Calculated properties

At the r2SCAN molecular dynamics level, the recoil ejection of CuI from the surface of initially clean Cu(111) surface with I at a coverage of 6.1 × 10¹⁴ cm⁻² (kick along the outward normal to the group CuI as a whole with ligands that it shared with its neighbours, which has 9 Cu-Cu and 2 I-Cu bonds to the surface and whose Cu lies 2.22 Å below the highest atom, 0.66 nm² cell at 0 K, one trajectory after a recoil of 5.973 eV) shows a height gain of the CuI after 23.03 fs of 0.560 Å, a height gain of the CuI after 46.46 fs of 1.08 Å, a height gain of the CuI after 66.68 fs of 1.51 Å, a height gain of the CuI after 92.21 fs of 2.00 Å, a height gain of the CuI after 125.94 fs of 2.59 Å and a height gain of the CuI after 153.1 fs of 3.01 Å.